Computed values

HfCo₅NiGe₆ (Cmm2, orthorhombic) (ε = +2.25% along [100], all other strain components zero) was studied in PBEsol, where its net magnetic moment μ equals 0.0 μ_B/atom. AuNi9In2 (Cmmm) (at 6 GPa) was studied in r2SCAN, where its net magnetic moment μ equals 0.3 μ_B/atom. CoNi₂Al₃ (P4/mmm, tetragonal) ((001) plane strained biaxially by +2%, remaining dimensions unchanged) was studied in r2SCAN, where its net magnetic moment μ equals 0.1 μ_B/atom. Eu₂Zn₃Si (Pmc2₁, orthorhombic) was studied in PBE+U, where its net magnetic moment μ equals 2.4 μ_B/atom. ScFeRh (Imma, orthorhombic) was studied in PBE, where its net magnetic moment μ equals 0.7 μ_B/atom. CuMnSb (I-4m2) (-2% uniaxial strain along [110]) was studied in PBE, where its net magnetic moment μ equals 0.0 μ_B/atom. Fe₂Rh₃In (P3̄m1, trigonal) (+0.5% isotropic strain within the (112̄0) plane) was studied in PBEsol, where its net magnetic moment μ equals 1.4 μ_B/atom. trigonal MnBi₂Se₄ was studied in TPSS, where its net magnetic moment μ equals 0.7 μ_B/atom. Within PBE, V₃Pd₆Ni₆Al (P6̄m2, hexagonal) is found to have a net magnetic moment μ of 0.0 μ_B/atom. V₃Fe₈CdO₁₆ (Pmm2, orthorhombic) was studied in r2SCAN, where its net magnetic moment μ equals 0.1 μ_B/atom. Within r2SCAN+rVV10, Fe2CoPt5 (P4/mmm) (on the lattice of Fe2CoNi5) is found to have a net magnetic moment μ of 1.1 μ_B/atom. Ca2TiCrO6 (P4/mmm) (at 4 GPa) was studied in PBE, where its net magnetic moment μ equals 0.2 μ_B/atom.